DFT results

LiAgIrF6 (lithium silver iridium fluoride) [C2/c, No. 15] | r2SCAN | average Li Bader charge: 0.92 e | average Ag Bader charge: 0.91 e | average Ir Bader charge: 2.11 e | average F Bader charge: -0.66 e
Na4Sn3F10 (sodium tin fluoride) [C2/c, No. 15] | r2SCAN | average Na Bader charge: 0.91 e | average Sn Bader charge: 1.52 e | average F Bader charge: -0.82 e
InRuI6 (indium ruthenium iodide) [C2, No. 5] | r2SCAN+rVV10 | average In Bader charge: 1.17 e | average Ru Bader charge: 0.54 e | average I Bader charge: -0.29 e
intermetallic Sc4CuGa3 [R-3m, No. 166] | r2SCAN | average Sc Bader charge: 1.43 e | average Cu Bader charge: -1.25 e | average Ga Bader charge: -1.49 e
intermetallic Hf2Fe [I4/mcm, No. 140] | r2SCAN | average Hf Bader charge: 0.91 e | average Fe Bader charge: -1.83 e
C14H15NO4 [C2/c, No. 15] | r2SCAN+rVV10 | average C Bader charge: 0.21 e | average H Bader charge: 0.22 e | average O Bader charge: -1.27 e | average N Bader charge: -1.20 e
FIPu [P4/nmm, No. 129] | r2SCAN+rVV10 | average Pu Bader charge: 1.58 e | average I Bader charge: -0.73 e | average F Bader charge: -0.85 e
intermetallic TiTa2Au [P4mm, No. 99] | r2SCAN | average Ti Bader charge: 1.17 e | average Ta Bader charge: 0.15 e | average Au Bader charge: -1.46 e